Au adatom adsorbed above the outer S atomic plane of free-standing monolayer Janus 2H-MoSSe
functional: HSE06
remark: not checked against measurements
E$_{form}$ (neutral, fcc Au reference): 2.44 eV

gaseous TeS, name: tellurium monosulfide
functional: binary-encounter-Bethe (BEB) theory on Hartree-Fock orbitals with an ωB97M-V threshold
remark: not checked against measurements
Maxwellian-averaged ionization rate coefficient at an electron temperature of 2 eV: 6.5e-16 m³/s
Maxwellian-averaged ionization rate coefficient at an electron temperature of 3 eV: 4.2e-15 m³/s
Maxwellian-averaged ionization rate coefficient at an electron temperature of 5 eV: 2.1e-14 m³/s
Maxwellian-averaged ionization rate coefficient at an electron temperature of 10 eV: 8.6e-14 m³/s

Ge(100)-(2×1), with one OH and one H on each dimer, and every OH on the same side of the row, band of the antisymmetric Hf-Cl stretch of Cl bonded to Hf (one mode per cell) at the reacting site after the step O-H* + HfCl4 → O-HfCl3* + HCl, 1.3 nm² cell
functional: rev-vdW-DF2
remark: the product may have lower forms
harmonic vibrational frequency: 321 cm⁻¹

hydroxylated monoclinic HfO2(-111), with 2.3 terminal OH and 2.3 bridging OH per nm², surface Hf atom (bonded to 6 O, and to O of the adsorbate; 1.5 Å below the adsorbate-free surface's top heavy atom) beside the adsorbed product of the step O-H* + Hf(MeCp)2Me(OMe) → O-Hf(MeCp)2(OMe)* + CH4, coverage 0.76 per nm²
functional: HSE06 ΔSCF on r²SCAN+rVV10 geometries
remark: its lab check passed, but had no case like this; the product may have lower forms; less sure for a transition metal in a compound
ΔE$_B$(Hf 4f7/2) relative to the substrate line: 0.20 eV

Si-N cleavage reaction in silicon nitride wet etching by aqueous H$_2$PO$_4$⁻ (model cluster Si(NH$_2$)$_3$-NH$_2$), microsolvated by 3 extra waters, 1 mol/L etchant, associative route
functional: ωB97M-V/SMD//B3LYP-D4
remark: this method missed its lab check; ωB97M-V's Si-N barriers are far below those from measured etch rates
Gibbs free energy barrier at 25 °C (largest rise from the reactants or any preceding minimum): 31.1 kJ mol⁻¹
log10(k$_{Eyring}$/s⁻¹) per bond at 25 °C with 1 mol/L etchant: 7.3
log10 k$_{Eyring}$ (second order, per bond, k in L mol⁻¹ s⁻¹, dilute limit, 25 °C): 7.3

the reaction Ta(NH3)Cl* → Ta(NH3)* + Cl* on N-terminated ε-TaN(10-11)
functional: harmonic transition-state theory on r²SCAN+rVV10//rev-vdW-DF2
remark: the same calculation in rev-vdW-DF2 missed its lab check on barriers
log10 of the rate constant of the forward reaction in s⁻¹ at 200 °C: 6.1
log10 of the rate constant of the forward reaction in s⁻¹ at 300 °C: 7.2
log10 of the rate constant of the forward reaction in s⁻¹ at 400 °C: 8.0
base-10 logarithm of the per-site reverse rate constant in s⁻¹ at 300 °C and unit coverages: 8.4

(100)-oriented freestanding β-Ga$_2$O$_3$ (C2/m) film 6 cation layers thick, indexing cell 12.2 × 3.0 × 5.8 Å, biaxial strain: +2%, adsorbates: none
functional: one-shot HSE06 on r²SCAN+rVV10 orbitals and geometries
remark: not checked against measurements
surface energy (mean of both faces, relative to the equally strained crystal): 0.63 J/m²
energy relative to the bulk β (C2/m) phase without strain: 137.0 meV per cation
energy of the equally strained crystal that it was cut from relative to the bulk β (C2/m) phase without strain: 16.7 meV per cation

T-phase (P42/nmc) Hf$_{0.5}$Zr$_{0.5}$O$_2$ (101) film with 5 layers of metal ions and vacuum on both sides, indexed using lattice parameters 3.6, 3.6 and 5.2 Å, alternating planes of hafnium and zirconium, uptake of 4 HF per 45 Å² cell on each face
functional: r²SCAN+rVV10
remark: not checked against measurements; it may have no barrier to the lower form; sensitive to the arrangement of H; only metastable; the k-mesh can miss a band edge
EA (bulk band edge, higher-vacuum-level surface): 2.50 eV
bulk-referenced electron affinity (lower-vacuum-level side): 2.47 eV